First-principles data

Crystal & Space group & Case & Functional & Remark & Energy of formation [eV] \\
\hline
tetragonal Au2 Rh1 Y1 & #123 & neutral vacancy on the Y sublattice, relative to the pure elements, supercell of 32 atoms & r2SCAN+SOC & - & 4.14 \\
tetragonal Au4 Pt1 & #87 & neutral vacancy on the Au sublattice, 30-site supercell, μ_Pt at the Pt-rich limit & LDA & doubtful: it includes the strain energy of another functional's geometry & 1.83 \\
triclinic Mg1 N1 Sc3 & #1 & neutral vacancy on the Sc sublattice (site 2 of 6), relative to the pure elements, supercell of 30 atoms & HSE & doubtful: it includes the strain energy of another functional's geometry & 3.00 \\
Ni6AuAg3In2 & P3m1 & neutral Au-on-In antisite (13-fold site), 36-atom cell, from the pure elements & HSE & doubtful: it includes the strain energy of another functional's geometry & 0.75 \\
trigonal As1 Pd1 Zr1 & #157 & neutral Pd-on-Zr antisite, relative to the pure elements, supercell of 27 atoms & GGA-PBEsol & - & 1.38 \\
tetragonal Ni9 Si2 Ta1 & #123 & neutral Si-on-Ni antisite (site 3 of 4), relative to the pure elements, supercell of 48 atoms & SevenNet-0 (machine-learned potential) & - & -0.47 \\
HfZr6In & P4/mmm & neutral In vacancy, 32-atom cell, from the pure elements & r²SCAN & - & 3.68 \\
Ta3CSe3 & - & neutral C vacancy in a sheet, 28-atom cell, from the pure elements & r2SCAN+D3(BJ) & - & 2.39 \\
orthorhombic ordered WS$_{0.5}$Te$_{1.5}$ & #31 & neutral S-on-W antisite (next to 6 Te), relative to the pure elements, supercell of 24 atoms & HSE & doubtful: it includes the strain energy of another functional's geometry & 2.78 \\
trigonal As2 B2 Ga1 N1 & #156 & neutral B-on-Ga antisite, relative to the pure elements, supercell of 54 atoms & GGA-PBEsol & - & 1.63 \\
monoclinic Au7 Ba1 Pd5 & #5 & neutral vacancy on the Au sublattice (next to 8 Au, 1 Ba and 5 Pd), relative to the pure elements, supercell of 26 atoms & optB88-vdW & doubtful: it includes the strain energy of another functional's geometry & 0.73 \\
orthorhombic Pb3 S2 Se2 Sn1 & #65 & neutral vacancy on the Pb sublattice (next to 2 S and 4 Se), relative to the pure elements, supercell of 32 atoms & AM05 & - & 1.44 \\